Simulation summary

YHfNi2 in P4/mmm, no. 123 was studied in r2SCAN, where its ħω_p equals 4.78 eV, its rms electron group velocity at E_F equals 4.21 ×10⁵ m/s, its product of electrical resistivity ρ and carrier mean free path λ equals 9.79 ×10⁻¹⁶ Ω m², its lowest free-carrier plasma energy equals 3.87 eV, its largest principal value of ω_p equals 5.18 eV and its ρλ along the most favorable axis equals 8.61 ×10⁻¹⁶ Ω m².